Task: estimate the HSE06 ΔSCF on r²SCAN+rVV10 geometries result for a surface Al atom (bonded to 3 N, and to O of the adsorbate; 0.1 Å below the adsorbate-free surface's top heavy atom) beside intact adsorbed MeOH on clean (10-10) surface of AlN (surface concentration Γ = 1.08 nm⁻²) (remark: its lab check passed, but had no case like this; at best metastable, as a reacted form is lower).
Answer: Al 2p3/2 relative binding energy (substrate line set to zero) 0.67 eV

Q: What does PBEsol ΔSCF on r²SCAN+rVV10 geometries give for an Al atom (bonded to 3 C, and to O and Al of the surface) of intact adsorbed AlEt3 on bare (0001) surface of α-Al2O3 (surface concentration Γ = 0.73 nm⁻²) (remark: its lab check passed, but had no case like this; at best metastable, as a reacted form is lower)?
A: The Al 2p3/2 relative binding energy (substrate line set to zero) is -0.24 eV.

Task: estimate the PBEsol ΔSCF on r²SCAN+rVV10 geometries result for a surface Al atom (bonded to 2 Ni and Al, and to 2 F and Cl of the adsorbate; 1.5 Å above the adsorbate-free surface's top heavy atom) beside reacted ClF3 (split into Cl (on Al and Ni) and 3 × F (on Al)) on bare NiAl(110) (coverage 1.08 per nm²) (remark: its lab check passed, but had no case like this; other products may be lower).
Answer: Al 2p3/2 relative binding energy (substrate line set to zero) 1.09 eV

Q: What does RPBE ΔSCF on r²SCAN+rVV10 geometries give for a surface Al atom (bonded to 6 Ru and 3 Al, and to 2 C and Ru of the adsorbate; 0.1 Å below the adsorbate-free surface's top heavy atom) beside intact adsorbed tricarbonyl(2,3-dimethylbutadiene)ruthenium on clean (110) surface of RuAl (surface concentration Γ = 1.00 nm⁻²) (remark: its lab check passed, but had no case like this; at best metastable, as a reacted form is lower)?
A: The Al 2p3/2 relative binding energy (substrate line set to zero) is 0.73 eV.